Calculated properties

- a single Rh adatom on Au(111): r²SCAN+rVV10 (remark: functionals disagree on its spin) adatom–Au bond length (shortest) at the lowest-barrier diffusion transition state 2.56 Å, adatom z coordinate at the saddle point of the easiest hop, with the clean surface's topmost atom at z = 0 1.84 Å, q_Bader(TS), lowest-barrier hop 0.20 e, size of the adatom's Hirshfeld spin moment at the activated state of the easiest hop 1.25 μ_B